DFT results

| crystal | case | theory | remark | result |
|---|---|---|---|---|
| amorphous InGaZnO4 generated with a cooling rate of 270 K/ps | Ga atom (bonded to 4 O at 1.82 to 1.89 Å), defect-free, quenched sample 5 | HSE06 on r²SCAN geometries | such values missed their lab check; a learned potential made the glass | gallium-71 quadrupolar coupling C_Q -16.4 MHz |
| a-In–Ga–Zn–O with cation ratio In:Ga:Zn = 2:1:2 | Ga atom (bonded to 5 O; 2.52 Å from the defect) at interstitial H (charge +1; as a hydroxyl; nearest metals Zn at 2.4 Å, In at 2.5 Å, Ga at 2.5 Å, Ga at 2.5 Å and Zn at 2.6 Å) | r2SCAN meta-GGA | such values missed their lab check; a learned potential made the glass | gallium-71 quadrupolar coupling C_Q 11.6 MHz; asymmetry parameter η of the electric field gradient tensor 0.83 |